Calculations on Y$_{3}$ScO$_{6}$ (R$\bar{3}$) ([11$\bar{2}$0] axis strained uniaxially by +2%) with r²SCAN+D3(BJ) yield a static dielectric constant of 13.